formula; space group; system; functional; remark; result
AlRu; Pm-3m, cubic; freestanding 0.75 nm thick membrane with (100) surface orientation, made, 5 atomic layers, both faces Al-terminated, with 5.6 F atoms/nm² adsorbed in an ordered layer on the top face, 300 K, current along [011]; RPBE on rescaled r2SCAN geometries; not checked against measurements; "ballistic conductance per width (Fermi level shifted by -0.2 eV) 8.18 G₀/nm; ballistic conductance per width (Fermi level shifted by -0.1 eV) 7.33 G₀/nm; ballistic conductance per width (Fermi level shifted by +0.1 eV) 5.18 G₀/nm; ballistic conductance per width (Fermi level shifted by +0.2 eV) 5.13 G₀/nm"
Ir; Fm-3m, cubic; Pd solute atom at an Ir lattice site, coherent TB on (111),; r²SCAN; this method missed its lab check; change in the fault energy per 1% of sites (estimated for a dilute random solution) -1.0 mJ/m²
bare GaN(10-10); -; "surface N atom (bonded to 3 Ga, and to C of the adsorbate; level with the adsorbate-free surface's top heavy atom) beside intact adsorbed acetic acid, coverage 1.01 per nm²"; r2SCAN ΔSCF on r2SCAN+rVV10 geometries; "its lab check passed, but had no case like this; at best metastable, as a reacted form is lower"; "core-level N 1s binding energy (from the vacuum level of the adsorbate-free surface, calibrated to one measured line) 401.93 eV; core-level N 1s binding-energy shift (relative to the substrate's own line) 0.14 eV; initial-state part of the N 1s shift (relative to the substrate's own line) -0.30 eV; final-state (screening) part of the N 1s shift (relative to the substrate's own line) 0.44 eV"
amorphous In2O3; -; In atom (bonded to 5 O at 2.08 to 2.21 Å) (the 2nd highest in coupling of 3 such), defect-free, quenched sample 1; r²SCAN; "such values missed their lab check, which had only other elements; a learned potential made the glass"; "quadrupole coupling C_Q of ¹¹⁵In 149 MHz; field-gradient asymmetry η 0.46"
hydroxylated MgO(111), with 13.1 bridging OH per nm²; -; band of the O-H stretch of OH bonded to three Mg (6 modes per cell) at the reacting site before the step O-H* + HfCl4 → O-HfCl3* + HCl, 0.9 nm² cell; r2SCAN+rVV10; -; "mean length of the stretching bonds 0.954 Å; Cartesian force constant between the bond's two atoms (along the bond) 52.6 eV/Å²"
C5H7NO4²⁻ in aqueous solution; -; "singlet; ligand, in any protonation state: L-glutamate"; B3LYP-D4/C-PCM with no outer waters; -; highest harmonic wavenumber 3552 cm-1
gaseous SiMe3(dmae); -; name: (2-dimethylaminoethoxy)trimethylsilane; ωB97X-D3(BJ); -; "largest C-Si-N angle 167 degrees; smallest C-Si-O angle 105 degrees; largest C-Si-O angle 112 degrees; N-Si-O angle 63 degrees"
a-HfO2 (6.7 OH/nm²); -; "(cyclopentadienyl)tris(dimethylamido)hafnium adsorbed on a full inhibitor layer of 2,2,6,6-tetramethyl-3,5-heptanedione (enol) (bound by Hthd + OH* → C11H19O2* + H2O; 1.7 per nm²), 1.19 nm² cell"; r2SCAN+rVV10; "not checked against measurements; one patch of a glass that a learned potential made"; molecular adsorption energy (negative if bound) -0.77 eV
the gas-phase dissociation GaCl2(OPh) → GaCl(OPh) + Cl; -; -; PBE0-D3(BJ)//ωB97X-D3(BJ); not checked against measurements; bond dissociation energy at 0 K 4.08 eV
a-In–Ga–Zn–O with cation ratio In:Ga:Zn = 4:2:3; -; "O atom (bonded to 2 In, 1 Ga and 1 Zn; 3.22 Å from the defect) at interstitial H (charge -1; as H on metal; nearest metals In at 1.7 Å, In at 2.4 Å, In at 3.1 Å, Zn at 3.3 Å and Zn at 3.6 Å)"; r²SCAN; "not checked against measurements; a learned potential made the glass; usually not the lowest form at this charge; without the cell's charged background, about 0.2 eV higher per unit of positive charge; with the core hole its sign may differ"; "initial-state O 1s binding-energy shift (relative to its element's mean in the defect-free film) -0.18 eV; initial-state O 1s binding-energy shift (relative to the same atom without the defect) -0.04 eV"
Hf0.5Zr0.5O2 + 12.5 at.% Lu (cation basis), orthorhombic Pbca, antipolar, with 3.12% of O sites empty to balance the dopant charge; -; stress-free, one quasi-random Hf14Zr14Lu4O62 cell; r2SCAN+rVV10; -; "effective coordination number of O 3.4; mean bond length of O 2.142 Å"
α-cristobalite SiO2(101) with 4.9 single Si-OH groups per nm²; -; "reaction O-Sn(NMe2)3* + O3 → O-Sn(NMe2)2(NMeCH2-OOOH)* (oxidant's insertion; following O-H* + Sn(NMe2)4 → O-Sn(NMe2)3* + HNMe2; the grafted Sn is bonded to one O of the surface), 1.63 nm² cell"; transition-state theory on r2SCAN+rVV10; "not checked against measurements; a higher saddle may lie on the way; a lower path may exist; an electron probably moves on adsorption; one determinant describes ozone poorly; the surface has already gained unpaired spins"; "log10 of the rate constant of crossing the barrier in s⁻¹ (from the adsorbed state, 100 °C) 4.6; log10 of the rate constant of crossing the barrier in s⁻¹ (from the adsorbed state, 200 °C) 6.4; log10 of the rate constant of crossing the barrier in s⁻¹ (from the adsorbed state, 300 °C) 7.6; log10 of the rate constant of crossing the barrier in s⁻¹ (from the adsorbed state, 400 °C) 8.4"